* Na3AgTe (P63/m, no. 176): DFT (PBEsol) lowest zone-center optical phonon frequency (negative if imaginary) -35.01 cm-1
* Ta7Pt (I4/mmm, no. 139): MACE-MPA-0 (machine-learned potential) lowest zone-center optical phonon frequency (negative if imaginary) 86.60 cm-1
* InVO4 (indium orthovanadate) (Cmcm, no. 63): PET-OMat-S (machine-learned potential) lowest zone-center optical phonon frequency (negative if imaginary) 100.1 cm-1
* GaAl2Sb3 (Pmn21, no. 31): r2SCAN meta-GGA lowest zone-center optical phonon frequency (negative if imaginary) 47.32 cm-1, average κL at room temperature 38.36 W/m·K, average lattice thermal conductivity of the isotopically pure crystal at room temperature 39.16 W/m·K